Computed values

GGA-PBE run on BaPbSn2O6 (I-42m, no. 121) finished: mean electron mass = 0.48 m_e
LDA run on FeNiCdZn (Pmm2, no. 25), +2.4% biaxial strain in the (001) plane finished: density of states within about 0.2 eV of the Fermi level = 0.806 states/eV per atom, mean Fermi velocity = 2.701 10⁵ m/s, spin polarisation near the Fermi level = -57.93 %, largest spin moment on one atom = 2.605 μB